Calculated properties

When chalcopyrite AGSe (I-42d) is calculated with PBEsol, the max. Γ phonon freq. (computed cell) is 242.8 1/cm.
When B2 cesium iodide is calculated with PBE, the max. Γ phonon freq. (computed cell) is 56.13 1/cm.
We ran r2SCAN on antiperovskite Sr3NBi and found that its max. Γ phonon freq. (computed cell) is 383.0 1/cm.
When ZnCdGe2P4 (I-4) is calculated with r2SCAN, the max. Γ phonon freq. (computed cell) is 394.5 1/cm and the excess enthalpy over a mechanical mixture of I-42d CdGeP2 and I-42d ZnGeP2 is 12.63 meV per atom.